With HSE06 on r2SCAN+rVV10 geometries, we obtain for antipolar orthorhombic (Pbca) Hf0.5Zr0.5O2 with V on 12.5% of the cation sites and charge-compensating vacancies on 3.12% of the cation sites (unstressed, disorder represented by a single Zr14Hf13V4O64 quasirandom cell) (remark: not checked against measurements) a ΔE_HOMO relative to the polar Pca2_1 phase, aligned at the anions of -0.08 eV and a CBM relative to the polar Pca21 phase's CBM, anion-aligned of -0.22 eV.